Calculated properties

DFT (PBEsol) predicts that a (001)-oriented slab of Ni₅GeAs₂ (around 11 Å in thickness, indices relative to the ordered structure's axes, outermost As exchanged for Sb) has a density of states within about 0.2 eV of the Fermi level of 0.621 states/eV per atom.
MS-PBEl gives the (11-20) TaZr₂C₂N surface [P3m1] (d_slab = 9.7 Å) a work function of 2.94 eV.
r2SCAN meta-GGA predicts that MgZrPtAg [F-43m] has a volume of 18.0 Å³ per atom.
HSE06 hybrid DFT gives Zn incorporated on the Al sublattice (site 2 of 2) in Al₄Ga₃N₇ [R-3m] (6.25% Zn doping) a calculated widest gap near the Fermi level of 3.204 eV, a calculated gap between filled and empty levels of 0.000 eV, a net spin moment of the cell of 1 μB and a largest spin moment on one atom of 0.168 μB.
HSE06 hybrid DFT gives Hf2Cu2Ga [P4/mbm] (remark: doubtful: it includes the strain energy of another functional's geometry) a formation energy of -0.27 eV per atom.
r2SCAN meta-GGA gives the (100) surface of Sc2AlSi2 [P4/mbm] (16.4 Å film) a density of states within about 0.2 eV of the Fermi level of 0.431 states/eV per atom.
TPSSh gives Mo incorporated on the P sublattice in PNF₂ [Cmc2₁] (substitution level 1/8) a calculated widest gap near the Fermi level of 2.231 eV, a calculated gap between filled and empty levels of 1.677 eV, a net spin moment of the cell of 1 μB and a largest spin moment on one atom of 0.775 μB.
DFT (PBEsol) predicts that Lu incorporated on the Gd sublattice in La₃GdO [Cmmm] (substitution level 1/6) has a substitution energy of 0.03 eV.
DFT (PBEsol) predicts that Pd₄NiIr₄ [Imm2] has a density of states within about 0.4 eV of the Fermi level of 1.426 states/eV per atom and an energy of mixing from Ir4Ni5 and Ir4Pd5 in the I4/mmm structure of 14.88 meV/atom.
DFT (PBEsol) predicts that PtSrTeO₆ [P312] has an elastic Debye temperature of 363.0 K.
HSE06 hybrid DFT gives the (100) Co₂BaSi₂ surface [I4/mmm] (d_slab = 7.8 Å) a density of states within about 0.2 eV of the Fermi level of 0.441 states/eV per atom.
DFT (PBEsol) predicts that a (10-11) film of Ba4Au3 (about 9 Å thick, with Ca for the outermost Ba) has a work function of 2.70 eV.